First-principles data

crystal, space group, system, theory, remark, net spin moment (charge +2) [μB]
cubic O3Y2, No. 206, H_{i}-V_{Y}, hybrid DFT (HSE06), the host may rearrange around v_Y–H_i(+2), 2
GaInO4Zn, No. 10, "H_{i}-Si_{Ga}, compositionally ordered alloy", hybrid DFT (HSE06), -, 0